1. V_Ga near the interface of pseudomorphic In0.5Ga0.5As on InP(001), depth 2.3 Å in In0.5Ga0.5As from interface 1, 4 As nearest neighbours: TASK (remark: one site in one model; one charge is only metastable; the defect moves or rebonds away from this site; the same calculation in HSE06 missed its lab check) thermodynamic charge transition level ε(+3/+2) referenced to the In0.5Ga0.5As valence band maximum -0.05 eV
2. oxygen vacancy near the Al2O3/In0.5Ga0.5As(110) interface, in amorphous Al2O3 on top of In0.5Ga0.5As(110), 0.3 Å away from their boundary, interface 1: r²SCAN (remark: one site in one model; one charge is only metastable; includes a wider rearrangement of the stack; the carrier is trapped on other atoms nearby; the same calculation in HSE06 missed its lab check) thermodynamic charge transition level ε(+1/0) referenced to the In0.5Ga0.5As valence band maximum -0.26 eV
3. V_As near the interface of coherently strained In0.5Al0.5As on In0.5Ga0.5As(001), 8.1 Å into In0.5Al0.5As from interface no. 2, site having 2 Al and 2 In atoms as bonding partners: HISS (remark: one site in one model; one charge is only metastable; the same calculation in HSE06 missed its lab check) thermodynamic charge transition level ε(+1/0) referenced to the In0.5Ga0.5As valence band maximum 1.08 eV, thermodynamic charge transition level ε(+1/-1) referenced to the In0.5Ga0.5As valence band maximum 1.03 eV, thermodynamic charge transition level ε(0/-1) referenced to the In0.5Ga0.5As valence band maximum 0.99 eV